DFT results

baddeleyite (ZrO₂), Mo_Zr defect, charge -1, spin 3/2, about C1 symmetry, nucleus: Zr with 7 O at 2.06 to 2.27 Å, 3.18 Å from the atom with the most spin by DD-PBE0 on HSE06 geometries (remark: hardly checked against measurements for such a metal; the isotropic part lacks core polarization) => anisotropic component (A∥ − A_iso)/2 of the ⁹¹Zr hyperfine tensor -0.26 MHz